Computed values

compound; space group; case; functional; remark; phonon frequency at 50% thermal conductivity accumulation [THz]; cutoff phonon mean free path for 50% accumulation of κ_lat [nm]
3C-carborundum; -; Au_i defect, charge +1, no free-carrier scattering, 1e20 defects/cm³, 300 K, relaxation-time approximation; PBEsol (partly with r2SCAN force constants) + T-matrix and Boltzmann transport; "the same calculation in r2SCAN missed its lab check on dopants that give free carriers; the defect's scattering is probably a little low; from a small supercell, whose images affect the defect strongly"; 5.3; 120
α-Ga2O3; R-3c; interstitial Li, charge +1, no free-carrier scattering, 1e20 defects/cm³, 300 K, relaxation-time approximation; r2SCAN + T-matrix and Boltzmann transport; "this method missed its lab check on dopants that give free carriers; the defect's scattering is probably a little low"; 2.5; 69
wurtzite GaN; P63mc; Fe on Ga's site, neutral, 5 unpaired electrons, 1e20 defects/cm³, 300 K, relaxation-time approximation; PBEsol (partly with r2SCAN force constants) + T-matrix and Boltzmann transport; "the same calculation in r2SCAN missed its lab check; leaves out scattering by the defect's spin or reorientation"; 3.0; 390
rhombohedral IGZO (ZnInGaO4); R3m; La_In defect, ordered model, neutral, 1e20 defects/cm³, 300 K, relaxation-time approximation; HSE06 (partly with r2SCAN force constants) + T-matrix and Boltzmann transport; "the same calculation in r2SCAN missed its lab check; the real, disordered material conducts heat much less well"; 1.7; 190
α-Al2O3; R-3c; Hf on Al's site, charge +1, no free-carrier scattering, 1e20 defects/cm³, 300 K, relaxation-time approximation; PBEsol (partly with r2SCAN force constants) + T-matrix and Boltzmann transport; "the same calculation in r2SCAN missed its lab check on dopants that give free carriers; the defect's scattering is probably a little low; may not be converged in the phonon mesh"; 5.4; 25
zinc-blende InP; F-43m; Sn on P's site, charge -1, no free-carrier scattering, 1e20 defects/cm³, 300 K, relaxation-time approximation; HSE06 (partly with r2SCAN force constants) + T-matrix and Boltzmann transport; "the same calculation in r2SCAN missed its lab check on dopants that give free carriers; the defect's scattering is probably a little low"; 1.2; 290
cubic diamond (carbon); -; Ge_C defect, neutral, 1e20 defects/cm³, 300 K, relaxation-time approximation; r2SCAN + T-matrix and Boltzmann transport; this method missed its lab check; 6.7; 220
aluminium nitride (AlN); -; Si_i defect, charge +2, no free-carrier scattering, 1e20 defects/cm³, 300 K, relaxation-time approximation; r2SCAN + T-matrix and Boltzmann transport; "this method missed its lab check on dopants that give free carriers; the defect's scattering is probably a little low; rough, as a distortion around the defect is nearly unstable"; 4.4; 200
elemental silicon (Si); -; Tl_Si defect, charge -1, no free-carrier scattering, 1e20 defects/cm³, 300 K, relaxation-time approximation; r2SCAN + T-matrix and Boltzmann transport; this method missed its lab check on dopants that give free carriers; 3.8; 85
gallium(III) phosphide (GaP); -; Al_Ga defect, neutral, 1e20 defects/cm³, 300 K, relaxation-time approximation; HSE06 (partly with r2SCAN force constants) + T-matrix and Boltzmann transport; the same calculation in r2SCAN missed its lab check; 1.9; 780
zinc blende Ge0.5Si0.5; -; Zn_Ge defect, ordered model, charge -2, no free-carrier scattering, 1e20 defects/cm³, 300 K, relaxation-time approximation; r2SCAN + T-matrix and Boltzmann transport; "this method missed its lab check on dopants that give free carriers; the real, disordered material conducts heat much less well"; 1.9; 910